Task: estimate the RPBE on r2SCAN geometries result for Cu diffusion by exchange with a vacancy in cubic ZrC (zirconium carbide) (Fm-3m) (C-site substitutional–vacancy pair, vacancy also on the C site) (remark: the same calculation in r2SCAN missed its lab check).
Answer: extrinsic diffusion activation energy (fixed vacancy concentration) 2.69 eV